Calculated properties

At the DFT-r2SCAN level, La3In7 (Cmmm) shows a shear modulus of 26 GPa and a Young's modulus of 65 GPa.
According to DFT-r2SCAN, barytocalcite BaCa(CO3)2 has a lattice thermal conductivity in its best direction at 300 K by the Boltzmann equation in r2SCAN of 1.53 W/(m K).
According to DD-r2SCANH with spin-orbit coupling, MgCd2O3 (Cmcm) has a theoretical band gap of 2.51 eV.
According to DFT-HSE06, Co2Si-type Sr2Ge (carriers: holes) has a hole mass in HSE06 without spin-orbit coupling, in the lightest direction of 0.24 mₑ, a hole mass in HSE06 without spin-orbit coupling, in the heaviest direction of 2.79 mₑ, an assured density-of-states mass of the holes in HSE06 without spin-orbit coupling of 1.34 mₑ, a complexity factor of the holes in HSE06 without spin-orbit coupling of 4.0, an assured complexity factor of the holes in HSE06 without spin-orbit coupling of 4.0 and a least vertical distance from the holes' band to the next, near its edge, in HSE06 without spin-orbit coupling of 0.02 eV.
At the perturbation theory (r2SCAN) level, InI2 (Pnna) shows an electronic permittivity, as AMSET was given it of 5.0.
At the DFT-r2SCAN level, Ti3O (P-31c) shows a root-mean-square Fermi velocity of 1.43 10⁵ m/s, a plasma frequency along a of 1.18 eV, a plasma frequency along b of 1.18 eV and a plasma frequency along c of 2.01 eV.
At the DFT-r2SCAN level, Pd2Cu5Ga (P4/mmm) (spin-orbit: if heavy) shows a resistivity at 300 K of a square wire 8 nm wide in r2SCAN, with any correction for spin-orbit coupling of 19.8 μΩ cm.
At the DFT-r2SCAN level, Sc3Te2S2 (C2/m) shows a volume of 23.8 Å³ per atom.
At the DFT-r2SCAN level, CoRh2O4 (Fd-3m) shows a bulk modulus of 203 GPa.
At the r2SCAN+rVV10 level, Cu2ZnSiTe2S2 (P1) shows a shear modulus of 33 GPa and a Young's modulus of 85 GPa.
According to Boltzmann equation in r2SCAN, LiSb3O8 (P2_1/c) (temperature: 300) has a mean lattice thermal conductivity in r2SCAN at 300 K of 8.08 W/(m K), a lattice thermal conductivity in its worst direction at 300 K by the Boltzmann equation in r2SCAN of 6.89 W/(m K), a ratio of the best direction's lattice thermal conductivity to the worst's at 300 K by the Boltzmann equation in r2SCAN of 1.43, a mean width of the phonons, as a share of their frequency, at 300 K by the Boltzmann equation in r2SCAN of 1.27 % and a share of the lattice thermal conductivity that is tunnelling between modes at 300 K by the Boltzmann equation in r2SCAN of 5.61 %.
According to a thermal average over PBEsol's bands (fitted to HSE06's, with spin-orbit coupling), zinc blende AlAs (F-43m) has a holes' conductivity mass on HSE06's bands of 0.576 mₑ.
At the DFT-r2SCAN level, rock salt HoN shows a lattice thermal conductivity in its best direction at 300 K by the Boltzmann equation in r2SCAN of 21.40 W/(m K).
At the r2SCAN's bands fitted to HSE06's (with spin-orbit coupling) level, AgGaSeS (Cc) shows a band gap of the bands used, in HSE06 with spin-orbit coupling of 1.78 eV.
According to DFT-r2SCAN, the (01-14) surface of La3ZnGa2 (P-3m1) has a surface energy of 0.84 J/m².
According to r2SCAN, Reuss's bound at 300 K, TiMo2AlC2 (P6_3/mmc) has a Reuss bulk modulus at 300 K by r2SCAN of 222.9 GPa.
According to r2SCAN+rVV10, boron subarsenide (B6As) has a net moment of 0.00 μB per atom.
According to DFT-r2SCAN, CaGdPd2As2 (P6_3/mmc) (remark: the magnetic order is undecided) has a largest atomic moment of 7.04 μB, a magnetisation of 0.00 T, a size of the spin polarisation at Fermi level of 0.00 % and a lead of parallel spins over the best other order of 0.0 meV per magnetic atom.
According to r2SCAN, with independent particles, Y2Cu17 (R-3m) has a film's extinction coefficient k at 365 nm of 2.66 and a film's refractive index n at 365 nm of 1.42.
According to DFT-r2SCAN, perovskite BiInO3 (Pna2_1) has a density of 8.73 g/cm³ and a cohesive energy of 4.18 eV/atom.
At the DFT-r2SCAN level, Pr4GaSe3 (R-3m) shows a shear modulus of 32 GPa and a Young's modulus of 84 GPa.
At the DFT-r2SCAN level, MgCd2Te3 (Cmc21) shows an energy of formation of -0.73 eV per atom.
According to optB86b-vdW, SnSe3 (P2_1/m) has a density of 5.36 g/cm³, an energy above competing phases of 85 meV/atom and a states at Fermi level of 0.09 per eV per atom.
According to DFT-r2SCAN, Hf5Ge3 (I4/mcm) has a net moment of 0.00 μB per atom.